Simulation summary

- a-InGaZnO₄ obtained at a quenching rate of 270 K ps⁻¹, O atom (bonded to 3 Ga; 3.06 Å from the defect) at an O vacancy holding one H (charge -1; as H on metal; the missing O was bonded to 2 In and 1 Ga; nearest metals Ga at 1.6 Å, In at 2.1 Å, In at 2.7 Å, Ga at 3.5 Å and Ga at 3.6 Å): HSE06 on r²SCAN geometries (remark: such values missed their lab check; a learned potential made the glass; it may ionize in a larger cell; metals trap two of the electrons, and in HSE06 such forms are almost never as stable as charge +1) ¹⁷O NMR quadrupolar coupling parameter C_Q 7.10 MHz